Simulation summary

CaAuGa3 (I4mm) by DFT (r2SCAN) -> electric field gradient Vzz at Ca 2.06 ×10²¹ V/m², quadrupole asymmetry parameter for calcium 0.00, magnitude of CQ(Ca) 2.03 MHz, highest zero-field quadrupole resonance frequency of the Ca nuclei 0.435 MHz
AgCoLa₃ (Pnma, orthorhombic) by DFT (r2SCAN) -> electric field gradient Vzz at Co 12.9 ×10²¹ V/m², quadrupole asymmetry parameter for cobalt 0.22, magnitude of CQ(Co) 131 MHz, highest zero-field quadrupole resonance frequency of the Co nuclei 28.0 MHz, electric field gradient Vzz at Ag 3.73 ×10²¹ V/m², quadrupole asymmetry parameter for silver 0.89
Ga₄Pt₆La (P6̄m2, hexagonal) by DFT (r2SCAN) -> electric field gradient Vzz at La -8.47 ×10²¹ V/m², quadrupole asymmetry parameter for lanthanum 0.00, magnitude of CQ(La) 42.2 MHz, highest zero-field quadrupole resonance frequency of the La nuclei 9.05 MHz
ScFeBa₂AsO₃ (P4/nmm, tetragonal) by DFT (r2SCAN) -> electric field gradient Vzz at Fe 1.38 ×10²¹ V/m², quadrupole asymmetry parameter for iron 0.72, electric field gradient Vzz at Sc 5.30 ×10²¹ V/m², quadrupole asymmetry parameter for scandium 0.07, magnitude of CQ(Sc) 28.2 MHz, highest zero-field quadrupole resonance frequency of the Sc nuclei 6.04 MHz
Ga₅AgMg₂ (I4/mmm, tetragonal) by DFT (r2SCAN) -> electric field gradient Vzz at Mg -1.01 ×10²¹ V/m², quadrupole asymmetry parameter for magnesium 0.00, magnitude of CQ(Mg) 4.87 MHz, highest zero-field quadrupole resonance frequency of the Mg nuclei 1.46 MHz, electric field gradient Vzz at Ag -1.82 ×10²¹ V/m², quadrupole asymmetry parameter for silver 0.00
Pt₃Ge (Imma, orthorhombic) by DFT (r2SCAN) -> electric field gradient Vzz at Ge -5.05 ×10²¹ V/m², quadrupole asymmetry parameter for germanium 0.78, magnitude of CQ(Ge) 23.9 MHz, highest zero-field quadrupole resonance frequency of the Ge nuclei 3.79 MHz
CdPtP₂O₈ (C2/m, monoclinic) by DFT (r2SCAN) -> electric field gradient Vzz at Cd -11.9 ×10²¹ V/m², quadrupole asymmetry parameter for cadmium 0.86, electric field gradient Vzz at P -3.11 ×10²¹ V/m², quadrupole asymmetry parameter for phosphorus 0.15
Al₃Ba₂Ge (Pmm2, orthorhombic) by DFT (r2SCAN) -> electric field gradient Vzz at Ge 1.83 ×10²¹ V/m², quadrupole asymmetry parameter for germanium 0.31, magnitude of CQ(Ge) 8.65 MHz, highest zero-field quadrupole resonance frequency of the Ge nuclei 1.43 MHz